DFT results

GaAl2B2P5 [#44] was studied in GGA-PBEsol (remark: doubtful), where its effective mass of electrons equals 0.36 m_e.
A two-dimensional crystal of GeSe [#166] (2 ML) was studied in TPSS (remark: doubtful), where its effective mass of electrons equals 0.14 m_e.
In7GaSe5S3 [Pm] was studied in HISS, where its effective mass of electrons equals 0.17 m_e.
Within GGA-PBEsol, CsPbCl2Br [P4/mbm] is found to have an effective mass of electrons of 0.23 m_e.
Cs2MoOCl5 [#107] was studied in DFT-LDA, where its effective mass of electrons equals 1.91 m_e.
Cs2In2As2O [#12] was studied in SCAN, where its effective mass of electrons equals 0.18 m_e.
Cs2H2SSe [#2] was studied in AM05, where its effective mass of electrons equals 0.37 m_e.
HfMo2O8 [Pmn21] was studied in r²SCAN, where its effective mass of electrons equals 0.94 m_e.
A sheet of Mo2S2SeTe [Pm] (2 layers) was studied in r2SCAN+D3(BJ), where its effective mass of electrons equals 0.57 m_e.
Within HSEsol, a two-dimensional crystal of H3OBr [#160] (1L) is found to have an effective mass of electrons of 0.53 m_e.
Within r²SCAN, Mg2HgSe3 [#9] is found to have an effective mass of electrons of 0.18 m_e.
Within DFT-LDA, a two-dimensional crystal of Ga2Se3 [#12] (2 ML) is found to have an effective mass of electrons of 0.19 m_e.